SmBS3 in Pna21, (100) surface, ending in half a plane of S over Sm, B, S, S, S, S, B, Sm and 2 S by r²SCAN => surface energy 0.44 J/m²
α-scandium, (10-11) surface plane, Sc-terminated, with Sc beneath by r²SCAN => surface energy 1.27 J/m²